Computed values

compound  symmetry  system  functional  remark  result
2H-WS2  #194  H on the S site  r²SCAN+rVV10  this charge state isn't settled  hydrogen Bader net charge at a total defect charge of -1 -0.38 e
sinoite (Si2N2O)  -  Ti on the Si site, -2 charge state, S = 1, near-C1 symmetry  HSE  this charge is never the stable one; the ground state is unsure  net spin magnetization summed over all N sites 0.20 electrons; net spin magnetization summed over all O sites 0.05 electrons; net spin magnetization summed over all Si sites 0.11 electrons; net spin magnetization summed over all Ti sites 1.64 electrons
a rearranged form of bare β-Ga2O3(010), after adsorbing 20.4 H per nm²  -  1.37 nm² cell  r²SCAN+rVV10  a rebuilt layer, which a real surface needn't reach  average Bader charge, before surface modification, on surface O atoms that receive 1 added H -1.30 e; post-modification mean Bader charge of surface O bound to 1 added H -1.29 e; starting mean length of the surviving O–Ga back bonds at surface O to which 1 added H will be bonded 1.957 Å; average length of the unbroken O–Ga back bonds after surface modification, for surface O atoms with 1 added H attached 1.961 Å
a-Si3N4 with 4.3 NH2/nm² and 4.3 NH/nm²  -  full inhibitor layer of iodoethane (bound by EtI + H* → C2H5* + HI), surface cell area 1.16 nm², 5.2 molecules nm⁻²  ωB97M-V//r²SCAN+rVV10  r2SCAN+rVV10 missed its lab check on layers' densities and losses; one patch of a glass that a learned potential made; the full layer is unfavourable at 200 °C and 100 Pa; the slab has a lower form; this layer may not form  reaction energy per molecule, averaged over the layer 0.15 eV; ΔE for re-adding the most weakly bound molecule to the layer 0.30 eV
CH3C(C)CCCH3* dissociation to 2 CH3CC* on Ru(10-11)  -  -  rev-vdW-DF2  not checked against measurements  reaction energy E_rxn, non-interacting separate adsorbates -0.38 eV
gaseous GaMe⁺  -  doublet, cation of: methylgallium  ωB97X-D3(BJ)  -  distance between Ga and C 2.074 Å
gaseous BrCN  -  name: cyanogen bromide  ωB97X-D3(BJ)  -  ZPE correction 0.231 eV
amorphous In-Ga-Zn-O (In:Ga:Zn = 2:1:2)  -  O atom (neighbours Ga at 1.91 Å (which has 5 O), Zn at 1.92 Å (4 O), In at 2.06 Å (5 O); 2.33 Å from the defect) at interstitial H (charge 0; as H on metal; nearest metals Zn at 1.7 Å, Zn at 1.8 Å, In at 2.9 Å, In at 3.3 Å and In at 3.5 Å)  LAK on r²SCAN geometries  a learned potential made the glass; the structure isn't a minimum in HSE06; this form is never the stable one in HSE06  ¹⁷O isotropic hyperfine coupling constant -53.4 MHz; smallest-magnitude principal value of the ¹⁷O hyperfine tensor -32.4 MHz; principal ¹⁷O HFCC (middle in magnitude) -32.9 MHz; principal ¹⁷O HFCC (largest in magnitude) -94.9 MHz
N-N bond scission in adsorbed N2 to give 2 N* on Co(0001)  -  -  r²SCAN+rVV10//rev-vdW-DF2  the same calculation in rev-vdW-DF2 missed its lab check  activation energy from the adsorbed reactant 1.97 eV; energy of the activated complex relative to the reactant in the gas phase 1.38 eV
isolated system of one neutral aluminum atom and one neutral chromium atom  -  lowest state found, classical two-body scattering using the repulsive portion of V(R), COM collision energy  scalar-relativistic MP2  not checked against measurements; less sure, as one determinant describes the pair poorly  MTCS at 100 eV 3.03 Å²; MTCS at 300 eV 1.74 Å²; MTCS at 1000 eV 0.781 Å²; MTCS at 3000 eV 0.353 Å²
indium gallium oxide (amorphous, 1 In per 5 Ga)  -  O atom (bonded to 2 In and 1 Ga; 2.46 Å from the defect) at interstitial H (charge +1; as a hydroxyl; nearest metals Ga at 2.3 Å, Ga at 2.4 Å, Ga at 2.5 Å, In at 3.1 Å and In at 3.2 Å)  r²SCAN  not checked against measurements; a learned potential made the glass; without the cell's charged background, about 0.2 eV higher per unit of positive charge; with the core hole its sign may differ  O 1s BE shift (initial state only) vs. mean O BE of the defect-free film -0.52 eV; initial-state O 1s core-level binding energy shift relative to the same atom in the defect-free structure 0.13 eV
the gas-phase dissociation ClNO⁺ (in loosely held pieces) → NO + Cl⁺  -  -  ωB97M-V//ωB97X-D3(BJ)  not checked against measurements  D(0 K) 4.00 eV